rhombohedral NaCa₃IrO₆ in R-3c was studied in HSE06, where its calculated smallest direct gap equals 1.42 eV. Rb2K2HgP2 in R-3m was studied in HSE06, where its calculated smallest direct gap equals 1.64 eV, its calculated E_gap with SO coupling equals 1.53 eV and its calculated minimum direct band gap with spin-orbit coupling equals 1.62 eV.